Calculated properties

With GGA-PBE, we obtain for Cr₃MnSe₄ (P2/m, monoclinic) (uniaxial strain ∥ [100]: +1.2%) a D(E) averaged from about 0.2 eV below to about 0.2 eV above E_F of 0.727 states/eV per atom, a spin polarisation of the electronic states near the Fermi level of -16.25 % and a highest spin magnetic moment among all atomic sites of 3.602 μ_B. Calculations on Ti₃VSi₄ (Pmmm, orthorhombic) with WC yield a D(E) averaged from about 0.2 eV below to about 0.2 eV above E_F of 0.649 states/eV per atom. With GGA-PBEsol, we obtain for K₂LaScTe₄ (C2/m, monoclinic) a bulk modulus K of 29 GPa. Calculations on WReS₃Te (P2₁/m, monoclinic) with rVV10 yield a D(E) averaged from about 0.4 eV below to about 0.4 eV above E_F of 0.407 states/eV per atom, a Voigt–Reuss–Hill shear modulus of 26.80 GPa, a Hill-averaged Young's modulus of 67.51 GPa and a VRH Poisson's ratio of 0.260.